Simulation summary

Formula & Space group & Case & Theory & Remark & Ionisation energy [eV] \\
\hline
BaMnPr2S5 & I4/mcm & (1 0 1)-oriented surface, outermost layer S, subsurface BaMn, from the bulk band edges & DFT-HSE06 & 4f levels left out & 4.95 \\
Magnéli phase Ti6O11 & P-1 & (010) surface, ending in O over TiO, from the bulk band edges & r²SCAN+U & - & 4.15 \\
BaNi2S4 & P2_1/m & (1 0 0)-oriented surface, outermost layer S, subsurface S and 2 Ni, from the bulk band edges & DFT-HSE06 & - & 6.14 \\
C2MnO6Sr & R-3 & (10-14)-oriented surface, outermost layer O, subsurface O and SrMnC2O2, from the bulk band edges & DFT-HSE06 & - & 6.19 \\
YVO4 (yttrium vanadate) & Cmcm & (0 1 0)-oriented surface, outermost layer half a plane of Y, subsurface 2 O, from the bulk band edges & DFT-r2SCAN & - & 7.16 \\
O12Y6Zr & R-3 & (21-31)-oriented surface, outermost layer O (out of 3 O), subsurface 3 O and O, from the bulk band edges & DFT-r2SCAN & - & 6.42 \\
Ba2LuSbO6 & Fm-3m & (100) surface, ending in LuSbO4 over O, from the bulk band edges & DFT-HSE06 & - & 6.47 \\
orthorhombic YFeO3 & Pnma & (100) surface, ending in 2 O over Y, from the bulk band edges & r²SCAN+U & - & 6.25 \\